When HCOOH* → COOH* + H* on Ru(0001) with 3.1 Me-amd per nm² (1.59 nm² cell, Me-amd: N,N'-dimethylacetamidinate) is calculated with r2SCAN+rVV10//rev-vdW-DF2 (remark: the same calculation in rev-vdW-DF2 missed its lab check on clean surfaces' barriers), the activation barrier from the adsorbed reactant is 0.14 eV and the reverse activation barrier from the separately adsorbed products is 1.26 eV.
When the reactant complex of the gas-phase protolysis NiCl2 + (CH3)2NNH2 → Ni(CH3N(CH3)NH)Cl + HCl (triplet) is calculated with r2SCAN-D4//ωB97X-D3(BJ) (remark: not checked against measurements), the enthalpy at 298 K relative to the separated reactants is -135.3 kJ/mol.
When an ordered monolayer of the sulfonic acid C4H10O3S (R-SO3H → RSO3* + H*, R = butyl, H* on a surface anion) on ZrO₂(1̄11) (monoclinic, clean surface) is calculated with BEEF-vdW on rev-vdW-DF2 geometries (remark: this kind of calculation missed its lab check), the packing density with the lowest energy per molecule (out of 2.25 and 4.51) is 2.25 molecules/nm².
We ran r²SCAN on B on C's site next to Mg on Si's site in 4H-SiC in P63mc (on the hexagonal site of Si and the quasi-cubic site of C, net spin 1 μB at charge 0 and 0 μB at charge -1) (remark: one charge is never the lowest (negative U)) and found that its mass-weighted displacement ΔQ between the charge states (0/-1) is 0.59 amu^½ Å and its largest displacement of an atom between the charge states (0/-1) is 0.05 Å.
We ran DD-r2SCAN on Pt on Si's site next to interstitial O in diamond cubic Si in Fd-3m (in its lowest form at each charge) and found that its lowest principal value of the elastic dipole (positive if it expands the crystal) (charge +1, Fermi level at the valence band top) is -0.3 eV, its middle principal value of the elastic dipole (positive if it expands the crystal) (charge +1, Fermi level at the valence band top) is 1.5 eV and its highest principal value of the elastic dipole (positive if it expands the crystal) (charge +1, Fermi level at the valence band top) is 18.7 eV.
We ran PBEsol on HSE06 geometries on the germanium–calcium complex (Ge_Ga–Ca_Ga) in alpha-GaN (charge +1, spin 1/2, about C1 symmetry, nucleus: Ca with 4 N at 2.19 to 2.27 Å, part of the defect, 2.25 Å from the atom with the most spin) and found that its quadrupole coupling eQVzz/h of ⁴³Ca is -1.05 MHz and its net spin on the atom (in its Voronoi cell) is 0.032 electrons.
We ran r2SCAN + one-dimensional multiphonon theory with HSE06 coupling on N on O's site next to a vacancy of O in monoclinic HfO2 in P21/c (on the O site with 4 Hf neighbours at a mean 2.20 Å and the O site with 4 Hf neighbours at a mean 2.20 Å, net spin 1 μB at charge 0 and 0 μB at charge -1, in a metastable form at charge 0) (remark: such values missed their lab check badly, and real capture can be far faster) and found that its direct multiphonon capture cross-section at 300 K (electron capture at charge 0) is 1.8e-15 cm².
We ran DD-PBE0 on HSE06 geometries on the carbon–carbon complex (C_N–C_N) in 2H-AlN (charge +3, spin 1/2, about Cs symmetry, nucleus: Al with 3 N at 1.85 to 1.86 Å and 2 C at 2.05 to 2.30 Å, 2.05 Å from the atom with the most spin) and found that its quadrupole coupling eQVzz/h of ²⁷Al is 12.9 MHz and its net spin on the atom (in its Voronoi cell) is 0.068 electrons.
We ran HSE06 ΔSCF on r2SCAN+rVV10 geometries on a Cl atom (in Cl4Hf; bonded to Hf, and to Zn of the surface) of reacted HfCl4 (turned into Cl4H2HfS (with H2S from the slab, on S and Zn)) on sphalerite-type ZnS(110) with one H₂S for each top-layer Zn, one third of them dissociated into SH and H (0.82 nm⁻² coverage) (remark: its lab check passed, but had no case like this; the surface is metastable, as it has a lower form; other products may be lower) and found that its core-level Cl 2p3/2 binding energy (from the vacuum level of the adsorbate-free surface, calibrated to one measured line) is 203.61 eV.
When the band of the bend of OH bonded to Si (mixed with the Si-O stretch of OH bonded to Si; 3 modes per cell) at the reacting site after the step O-HfCl3* + O → O-HfOCl2* + Cl (earlier: HfCl4 binds at O-H and loses Cl as HCl) on Q³ α-cristobalite SiO₂(101) surface (4.9 SiOH nm⁻²) (1.6 nm² supercell) is calculated with rev-vdW-DF2 (remark: such values missed their lab check in r2SCAN+rVV10; the product may have lower forms), the harmonic wavenumber (intensity-weighted mean) is 895 cm-1.
When CO* → C* + O* at the Co/Si-terminated CoSi(100) surface covered beforehand by 3.4 CO per square nanometre (1.17 nm² surface supercell) is calculated with harmonic transition-state theory on r2SCAN+rVV10//rev-vdW-DF2 (remark: the same calculation in rev-vdW-DF2 missed its lab check on clean surfaces' barriers; the surface itself rearranges; the energy of spin polarization is rev-vdW-DF2's; the slab's lower magnetic state isn't used), the log10 of the backward rate constant in s⁻¹ (300 °C, per site at unit coverages) is 1.6.
When the band of the antisymmetric N-H stretch of weakly hydrogen-bonded NH2 bonded to Si (3 modes per cell) at the reacting site before the step N-H* + RuCp2 → N-Ru(C5H5)* + CpH on β-Si₃N₄(0001) with 6.0 NH₂/nm² and 6.0 NH/nm² (1.5 nm² supercell) is calculated with r2SCAN+rVV10 (remark: such values missed their lab check in r2SCAN+rVV10), the harmonic wavenumber (intensity-weighted mean) is 3600 cm-1 and the harmonic wavenumber with D in place of H is 2654 cm-1.
We ran transition-state theory on r2SCAN+rVV10 with PBEsol's prefactor on one Ru adatom at the A step of Hf(0001), the step with a square microfacet (remark: this method missed its lab check on barriers; the slab's magnetism may be an artefact) and found that its rate per path of hopping on the terrace (25 °C) is 4.6e+07 s⁻¹, its rate per path of hopping on the terrace (100 °C) is 4.3e+08 s⁻¹, its rate per path of hopping on the terrace (250 °C) is 5.5e+09 s⁻¹ and its rate per path of hopping on the terrace (400 °C) is 2.3e+10 s⁻¹.
We ran DD-PBE0 on HSE06 geometries on substitutional cadmium on the aluminum site in alpha-Al₂O₃ in R3̄c (charge +1, spin 1, about C3 symmetry, nucleus: Al with 6 O at 1.82 to 1.96 Å, 1.9 Å from the atom with the most spin, mean of 3 alike) (remark: the isotropic part lacks core polarization) and found that its isotropic ²⁷Al hyperfine coupling a is -6.53 MHz and its axial ²⁷Al hyperfine coupling b (A∥ = a + 2b) is -0.25 MHz.
When interstitial vanadium (V, which isn't a vacancy) in zinc-blende SiGe in F-43m (an ordered alloy, charge +1, spin 2, about Td symmetry, nucleus: V with 4 Si at 2.51 Å and 6 Ge at 2.80 to 2.82 Å, part of the defect and with the most spin) is calculated with HSE (remark: the ground state is unsure; a mean over unlike nuclei or directions), the net spin on the atom (in its Voronoi cell) is 2.936 electrons, the net s spin on the atom (in its PAW sphere) is 0.024 electrons, the net p spin on the atom (in its PAW sphere) is 0.025 electrons and the net d spin on the atom (in its PAW sphere) is 2.653 electrons.
We ran rev-vdW-DF2 on subsurface interstitial F under the stepped Rh(211) surface (1.4 F atoms/nm², most stable site up to 2.15 Å deep) (remark: this method missed its lab check on pure metals; a host atom moved far off its site) and found that its absorption energy (F taken from gaseous HF minus ½ H2, negative if exothermic) is 3.68 eV and its energy relative to F on the surface is 4.22 eV.
We ran r²SCAN on an O atom (bonded to 3 In and 1 Ga; 2.61 Å from the defect) at an O vacancy with one H 3.3 Å away (charge -1; as H on metal; the missing O was bonded to 2 Ga and 1 Zn; the metals nearest to the vacant site are Ga at 1.6 Å, In at 2.0 Å, Ga at 2.2 Å, Zn at 3.3 Å and In at 3.7 Å) in amorphous In-Ga-Zn oxide (In:Ga:Zn = 10:1:1) (remark: such values missed their lab check; a learned potential made the glass; it may ionize in a larger cell; metals trap two of the electrons, and in HSE06 such forms are almost never as stable as charge +1; includes a lasting rearrangement of the glass) and found that its quadrupole coupling C_Q of ¹⁷O is -3.82 MHz and its field-gradient asymmetry η is 0.80.
When intermediate 1 in the scission of the Hf-O bond of HfO₂ (cluster model Hf(OH)₃-OHf(OH)₃) by H₃PO₄ in an aqueous medium (1 further explicit water, etchant at 1 mol/L, a path on which the metal first binds the new group; at this point: with the bond whole and a new group other than water on the metal) is calculated with ωB97M-V/SMD//B3LYP-D4, the Hf-O Wiberg bond order (bond to the leaving group) is 0.93, the intrinsic atomic orbital charge on the central Hf is 1.81 e and the intrinsic atomic orbital charge on the leaving O is -0.84 e.
When the reaction TaNI3* → TaNI2* + I* on N-terminated ε-TaN(10-11) is calculated with RPBE//rev-vdW-DF2 (remark: the saddle has no imaginary mode on a rigid slab; the top lies below the separated reactants or products), the activation barrier from the adsorbed reactant is -0.01 eV.
We ran r2SCAN ΔSCF on r2SCAN+rVV10 geometries on a surface Ga atom (bonded to 3 As, and to Cl of the adsorbate; 0.5 Å below the adsorbate-free surface's top heavy atom) beside intact adsorbed ZrCl4 on bare GaAs(110) (coverage 0.74 per nm²) (remark: its lab check passed, but had no case like this; its calibration, in a metal, may not carry over) and found that its core-level Ga 2p3/2 binding energy (from the vacuum level of the adsorbate-free surface, calibrated to one measured line) is 1122.04 eV.
We ran HSE06-D3(BJ)//r2SCAN+rVV10 with a ωB97M-V cluster correction on the etch step (*Ge)2(*GeH)GeH + F2(g) → (*Ge)2(*GeH)GeF + HF(g) (F2 replacing H) on H-Ge(100) surface (2×1, 1 H on each dimer atom) (1.28 nm² supercell) (remark: not checked against measurements) and found that its reaction energy (from the separated reactants to the separated products) is -6.07 eV.
We ran LAK on r2SCAN geometries on an O atom (bonded to 2 In and 2 Zn; 3.26 Å from the defect) at an O vacancy holding two H (charge 0; as two H on metals; the missing O was bonded to 2 In and 1 Zn; nearest metals Zn at 1.8 Å, In at 1.9 Å, In at 2.4 Å, In at 3.1 Å and Zn at 3.6 Å) in amorphous indium zinc oxide with an atomic In:Zn ratio of 1:2 (remark: such values missed their lab check; a learned potential made the glass) and found that its quadrupole coupling C_Q of ¹⁷O is 1.23 MHz.
When diffusion of Al within the plane of the Σ3 (112)/[11̄0] symmetric tilt GB of FCC Ir is calculated with RPBE (remark: the same calculation in r2SCAN missed its lab check), the energy of the substitutional Al above the most stable state of Al there is 0.00 eV, the energy of the pair of substitutional Al and a vacancy on Ir sites above the most stable state of Al there is 1.34 eV and the energy of the Al interstitial or interstitialcy above the most stable state of Al there is 2.15 eV.
When an extra Ga atom in hydrogenated amorphous silicon carbonitride (SiCN:H) with 21% H (charge 0, mean over cells) is calculated with r2SCAN+rVV10 on r2SCAN geometries (remark: not checked against measurements; the glass is a bond-switching model; the guest binds to a flaw of the glass in some cells; charge or spin leaves the guest in some cells), the barrier to migrate 10 Å from its lowest site is 2.94 eV.